Simulation summary

orthorhombic dinickel silicide (Pnma), C(i) migration, rate-limiting transition state for 3D diffusion, C with 3 Ni and 1 Si neighbors / r²SCAN / minimum C-Ni distance 1.77 angstrom / minimum C-Si distance 1.78 angstrom / distance from C to the nearest ideal Ni lattice site 1.32 angstrom / C jump distance 2.02 angstrom
interstitial C at the Σ3 (111)[1-10] STGB in CsCl-structured NiAl, solute coverage 7.04 atoms/nm² / r²SCAN / shortest C–Ni interatomic distance 1.86 angstrom / shortest C–Al interatomic distance 2.03 angstrom / Bader partial charge on the C solute -2.29 e / solute-induced expansion normal to the boundary (relative to the clean boundary) 0.20 angstrom